We ran r2SCAN+rVV10 and r2SCAN on brushite (CaHPO4·2H2O) and found that its stiffness coefficient c11 is 115 GPa, its stiffness coefficient c12 is 32.9 GPa, its stiffness coefficient c13 is 24.0 GPa, its stiffness coefficient c22 is 101 GPa, its stiffness coefficient c23 is 52.4 GPa and its stiffness coefficient c33 is 81.5 GPa. When Cd2Zn2TeSe3 [C2, monoclinic] is calculated with r2SCAN+rVV10 and r2SCAN, the stiffness coefficient c11 is 81.1 GPa, the stiffness coefficient c12 is 48.4 GPa, the stiffness coefficient c13 is 38.0 GPa, the stiffness coefficient c22 is 74.1 GPa, the stiffness coefficient c23 is 49.6 GPa and the stiffness coefficient c33 is 85.1 GPa. When C8H6CdClN3O3S [P2_1, monoclinic] is calculated with r2SCAN+rVV10 and r2SCAN, the stiffness coefficient c11 is 36.6 GPa, the stiffness coefficient c12 is 17.2 GPa, the stiffness coefficient c13 is 30.4 GPa, the stiffness coefficient c22 is 45.6 GPa, the stiffness coefficient c23 is 17.9 GPa and the stiffness coefficient c33 is 50.5 GPa. We ran DFT-r2SCAN on Ca4Al6O12Te [I-43m, cubic] and found that its stiffness coefficient c11 is 122 GPa, its stiffness coefficient c12 is 80.0 GPa and its stiffness coefficient c44 is 39.6 GPa. When Tl2ZnI4 [P21] is calculated with r2SCAN+rVV10 and r2SCAN, the stiffness coefficient c44 is 7.2 GPa, the stiffness coefficient c55 is 9.4 GPa, the stiffness coefficient c66 is 4.8 GPa, the stiffness coefficient c15 is -5.2 GPa, the stiffness coefficient c25 is 0.2 GPa and the stiffness coefficient c35 is 6.3 GPa. When Sn3W(PO4)6 [R3, rhombohedral] is calculated with DFT-r2SCAN, the stiffness coefficient c15 is -1.4 GPa. When MgZn2S3 [Cmc21] is calculated with DFT-r2SCAN, the stiffness coefficient c44 is 26.2 GPa, the stiffness coefficient c55 is 24.5 GPa and the stiffness coefficient c66 is 27.4 GPa. When Sn2P2Se6 [Pc, monoclinic] is calculated with r2SCAN+rVV10 and r2SCAN, the stiffness coefficient c46 is -1.2 GPa. When KCu(CO3)F [Pmc2_1, orthorhombic] is calculated with r2SCAN and HSE06, the stiffness coefficient c11 is 112 GPa, the stiffness coefficient c12 is 44.1 GPa, the stiffness coefficient c13 is 44.1 GPa, the stiffness coefficient c22 is 70.3 GPa, the stiffness coefficient c23 is 41.3 GPa and the stiffness coefficient c33 is 113 GPa. When GaAl2(PO4)3 [C2] is calculated with DFT-r2SCAN, the stiffness coefficient c44 is 42.3 GPa, the stiffness coefficient c55 is 41.0 GPa, the stiffness coefficient c66 is 24.7 GPa, the stiffness coefficient c15 is -8.9 GPa, the stiffness coefficient c25 is 11.9 GPa and the stiffness coefficient c35 is -0.7 GPa. When Ca2Ga2O5 [Ima2, orthorhombic] is calculated with DFT-r2SCAN, the stiffness coefficient c44 is 59.4 GPa, the stiffness coefficient c55 is 72.2 GPa and the stiffness coefficient c66 is 81.9 GPa. We ran r2SCAN+rVV10 and r2SCAN on Ag2BeSnSe4 [I-4, tetragonal] and found that its stiffness coefficient c16 is -0.6 GPa. When CdSnAsP [I2_12_12_1, orthorhombic] is calculated with r2SCAN+rVV10 and r2SCAN, the stiffness coefficient c11 is 84.2 GPa, the stiffness coefficient c12 is 50.3 GPa, the stiffness coefficient c13 is 50.7 GPa, the stiffness coefficient c22 is 89.0 GPa, the stiffness coefficient c23 is 51.3 GPa and the stiffness coefficient c33 is 85.1 GPa. When CoSnO3 [R3c, rhombohedral] is calculated with r2SCAN+U and PBEsol+U, the stiffness coefficient c11 is 326 GPa, the stiffness coefficient c12 is 155 GPa, the stiffness coefficient c13 is 130 GPa, the stiffness coefficient c33 is 269 GPa, the stiffness coefficient c44 is 86.1 GPa and the stiffness coefficient c14 is 0.4 GPa. We ran r2SCAN+rVV10 and r2SCAN on AsSe2 [C2, monoclinic] and found that its stiffness coefficient c44 is 4.7 GPa, its stiffness coefficient c55 is 5.1 GPa, its stiffness coefficient c66 is 18.4 GPa, its stiffness coefficient c15 is 2.1 GPa, its stiffness coefficient c25 is -0.9 GPa and its stiffness coefficient c35 is -1.3 GPa. We ran r2SCAN+rVV10 and r2SCAN on W2SeS3 [Pm, monoclinic] and found that its stiffness coefficient c46 is -3.7 GPa. We ran DFT-r2SCAN on cubic HfW2O8 and found that its stiffness coefficient c11 is 161 GPa, its stiffness coefficient c12 is 74.4 GPa and its stiffness coefficient c44 is 29.5 GPa. When ErPtSb [F-43m] is calculated with DFT-r2SCAN, the stiffness coefficient c11 is 183 GPa, the stiffness coefficient c12 is 78.0 GPa and the stiffness coefficient c44 is 58.3 GPa. We ran DFT-r2SCAN on La4Cu4O4SeS3 [P4mm] and found that its stiffness coefficient c11 is 158 GPa, its stiffness coefficient c12 is 67.6 GPa, its stiffness coefficient c13 is 60.5 GPa, its stiffness coefficient c33 is 111 GPa, its stiffness coefficient c44 is 37.4 GPa and its stiffness coefficient c66 is 64.2 GPa. We ran DFT-r2SCAN on GaPO2S2 [C2] and found that its stiffness coefficient c44 is 26.3 GPa, its stiffness coefficient c55 is 23.4 GPa, its stiffness coefficient c66 is 33.1 GPa, its stiffness coefficient c15 is -4.0 GPa, its stiffness coefficient c25 is -0.6 GPa and its stiffness coefficient c35 is -6.8 GPa. We ran r2SCAN+U and HSE06 on CrP2O7 [P2_1, monoclinic] and found that its stiffness coefficient c11 is 183 GPa, its stiffness coefficient c12 is 34.7 GPa, its stiffness coefficient c13 is 46.9 GPa, its stiffness coefficient c22 is 112 GPa, its stiffness coefficient c23 is 68.0 GPa and its stiffness coefficient c33 is 114 GPa. When GaSb3(PO4)6 [R3, rhombohedral] is calculated with DFT-r2SCAN, the stiffness coefficient c11 is 139 GPa, the stiffness coefficient c12 is 18.4 GPa, the stiffness coefficient c13 is 53.6 GPa, the stiffness coefficient c33 is 119 GPa, the stiffness coefficient c44 is 58.4 GPa and the stiffness coefficient c14 is -7.9 GPa. We ran r2SCAN+rVV10 and r2SCAN on BaCuAsS4 [I-4, tetragonal] and found that its stiffness coefficient c16 is 0.3 GPa. When MgBeSi2P4 [I-4, tetragonal] is calculated with DFT-r2SCAN, the stiffness coefficient c16 is -0.1 GPa. We ran DFT-r2SCAN on Cd5(BO3)3Cl [Cm] and found that its stiffness coefficient c46 is 4.8 GPa. When InGa2N3 [Cmc21] is calculated with DFT-r2SCAN, the stiffness coefficient c11 is 310 GPa, the stiffness coefficient c12 is 128 GPa, the stiffness coefficient c13 is 98.5 GPa, the stiffness coefficient c22 is 308 GPa, the stiffness coefficient c23 is 98.3 GPa and the stiffness coefficient c33 is 324 GPa. We ran r2SCAN+rVV10 and r2SCAN on C12H6N2O4Pb [Pmn21] and found that its stiffness coefficient c44 is 11.3 GPa, its stiffness coefficient c55 is 16.7 GPa and its stiffness coefficient c66 is 2.6 GPa. When Ca2Sn3O8 [P63mc] is calculated with DFT-r2SCAN, the stiffness coefficient c11 is 220 GPa, the stiffness coefficient c12 is 109 GPa, the stiffness coefficient c13 is 80.1 GPa, the stiffness coefficient c33 is 122 GPa and the stiffness coefficient c44 is 25.4 GPa. When CuAlSiSe4 [I-4, tetragonal] is calculated with DFT-r2SCAN, the stiffness coefficient c11 is 69.1 GPa, the stiffness coefficient c12 is 23.0 GPa, the stiffness coefficient c13 is 40.4 GPa, the stiffness coefficient c33 is 72.1 GPa, the stiffness coefficient c44 is 40.5 GPa and the stiffness coefficient c66 is 29.6 GPa. When SrMg2Ga2N4 [Cm, monoclinic] is calculated with DFT-r2SCAN, the stiffness coefficient c44 is 68.5 GPa, the stiffness coefficient c55 is 95.4 GPa, the stiffness coefficient c66 is 71.2 GPa, the stiffness coefficient c15 is -6.4 GPa, the stiffness coefficient c25 is -0.1 GPa and the stiffness coefficient c35 is 1.9 GPa. We ran DFT-r2SCAN on MgCdSi2As4 [I-4, tetragonal] and found that its stiffness coefficient c16 is -0.8 GPa. We ran DFT-r2SCAN on Ca2TiO(PO4)2 [Cc] and found that its stiffness coefficient c44 is 54.8 GPa, its stiffness coefficient c55 is 59.7 GPa, its stiffness coefficient c66 is 18.9 GPa, its stiffness coefficient c15 is -20.8 GPa, its stiffness coefficient c25 is 8.7 GPa and its stiffness coefficient c35 is 15.2 GPa.